DFT results

Zn5MnO5(OH)6F (space group No. 156)
functional: hybrid DFT (HSE06)
calculated band gap: 1.19 eV